Calculated properties

crystal  symmetry  case  theory  result
CdHg4SeTe4(1 0 0) slab  Imm2  d_slab = 9.1 Å  HSE  calculated band gap E_g 1.2 eV
AuIn2  P31m  Pt incorporated on the Au sublattice (site 1 of 2), 1/9 substitution  GGA-PBEsol  substitutional energy -0.7 eV
ScZr5N6  C2/m  (010) surface, 4.8 Å film  HISS  electron work function 2.7 eV
HfZrTi2Te8  C2/m  -  r2SCAN+D3(BJ)  ΔH_f -0.9 eV atom⁻¹